According to PET-MAD-S 1.6 (machine-learned potential), ZrGe (Fm-3m) has a longitudinal speed of sound in a polycrystal of 4.900 km/s, a transverse speed of sound in a polycrystal of 2.237 km/s and an elastic Debye temperature of 274.8 K.
At the MACE-MPA-0 (machine-learned potential) level, PbO (Fm-3m, no. 225) shows a longitudinal speed of sound in a polycrystal of 3.680 km/s, a transverse speed of sound in a polycrystal of 1.794 km/s and an elastic Debye temperature of 227.5 K.